Calculated properties

A neutral scandium monovacancy (next to 1 Ga, 7 Ru and 6 Sc) in Sc₄Ru₃Ga (R-3m, no. 166) (32-atom cell) was studied in HSE06, where its density of states within about 0.4 eV of the Fermi level equals 0.407 states/eV per atom. the CaMn₂Sb₂(11-20) surface (P-3m1, no. 164) (4.2 Å film) was studied in PBEsol (remark: not the ground state), where its work function equals 3.99 eV. A neutral oxygen monovacancy in BaLaAl₂O₆ (Fm-3m, no. 225) (40-atom cell) was studied in r2SCAN, where its density of states within about 0.4 eV of the Fermi level equals 0.498 states/eV per atom. Within HSE06, the Cd₂Zn₃S₅(100) surface (C2, no. 5) (8.8 Å film) is found to have an electron affinity of 4.01 eV. the Fe₈Al₂Si(100) surface (C2/m, no. 12) (5.0 Å film) was studied in HISS, where its calculated band gap equals 0.00 eV. Within HSE06, a tantalum-on-cadmium substitution in stannite-type Cu₂CdSnTe₄ (1 in 4) (remark: doubtful: it includes the strain energy of another functional's geometry) is found to have a substitution energy of 2.49 eV. Within PET-OMat-S (machine-learned potential), Fe2NiAs (I-4) (remark: without LO-TO splitting) is found to have a top optical phonon of 322 cm-1. A bismuth-on-tin substitution in Ca₄SnP (P4/mmm, no. 123) (1 in 4) was studied in TM, where its density of states within about 0.4 eV of the Fermi level equals 0.407 states/eV per atom. Within PBEsol, a gallium-on-zinc substitution (4-fold site) in SrAu₂Zn₂ (Cmme, no. 67) (1 in 12) is found to have a density of states within about 0.4 eV of the Fermi level of 0.430 states/eV per atom. Within r2SCAN, VNbO₄ (C2/m, no. 12) is found to have a mean distance from V to its 6 nearest neighbours of 2.010 Å. Within BEEF-vdW, an arsenic-on-sulfur substitution (site 5 of 7) in HfSn₃S₇Se (Cm, no. 8) (1 in 14) is found to have a net spin moment of the cell of 1 μB and a largest spin moment on one atom of 0.296 μB. A neutral Te vacancy (site 1 of 2) in a sheet of CuAlTe2 (36-atom cell) was studied in HSEsol, where its ionization energy equals 5.27 eV.